Simulation summary

r2SCAN meta-GGA predicts that Tl2MoO4 (space group C2) has a √⟨u²⟩ per Cartesian component for Tl at 0 K of 0.048 Å, a √⟨u²⟩ per Cartesian component for Mo at 0 K of 0.044 Å and a √⟨u²⟩ per Cartesian component for O at 0 K of 0.080 Å.